DFT results

According to PBEsol + SOC, cubic intermetallic HfRuIrIn in F-43m has an EPC constant λ of 0.04, a partial λ of the lowest three phonon branches relative to λ_tot of 38 %, a superconducting critical temperature T_c of 0.00 K, an anisotropic superconducting transition temperature of 0.00 K, a renormalized Sommerfeld coefficient γ_0(1 + λ_ep) of 1.1 mJ/(K² mol of formula units) and a N(E_F) for both spins of 0.11 per eV per atom.